Simulation summary

formula & space group & method & mean Bader charge on sodium atoms [e] & mean Bader charge on tin atoms [e] & mean Bader charge on silicon atoms [e] & mean Bader charge on boron atoms [e] & mean Bader charge on oxygen atoms [e] \\
\hline
Na3SnSiO4(BO3) & P21/m & r2SCAN & 0.89 & 2.62 & 3.32 & 2.39 & -1.57 \\